First-principles data

| Formula | Symmetry | Theory | Remark | Effective mass of electrons [m_0] |
|---|---|---|---|---|
| Rb2AuBi | Cmcm | r²SCAN | - | 0.23 |
| ordered K0.5Li2.5H2At | C222 | PBEsol | doubtful | 0.70 |
| ordered CrSe1.25S0.75 | Cm | TASK | - | 1.42 |
| ordered Na0.5Li0.5SnI3 | R3 | PBEsol | - | 0.52 |
| ordered Al0.5Ga0.5P0.5As0.25Sb0.25 | Pmm2 | PBEsol+D3(BJ)-ATM+SOC | doubtful | 0.28 |
| ordered Hg0.4Cd0.6S0.8Se0.2 | R3m | mBEEF | - | 0.08 |
| LiCaAs | P-6m2 | LDA | doubtful: the gap is so narrow that the bands may be inverted | 0.56 |
| Cu2GeS2Te | Imm2 | mBJ | - | 0.31 |
| BeHgS2 | Pmn2_1 | PBEsol | - | 0.21 |
| ordered KMgP0.5Sb0.5 | P4mm | TPSS | - | 0.22 |
| ordered Cs2CdSe0.5S1.5 | Cm | PBEsol | - | 0.28 |
| HgPb3S3Se | R3m | HISS | doubtful | 0.23 |